{"formula": "CaPdAl₂Ge", "sg": "I4mm, #107", "xc": "HISS", "calculated band gap [eV]": 0.00}
{"formula": "MgSrO₄", "sg": "C2/m, #12", "case": "pressurized to 12 GPa", "xc": "GGA-PBEsol", "electron effective mass [m_e]": 0.79}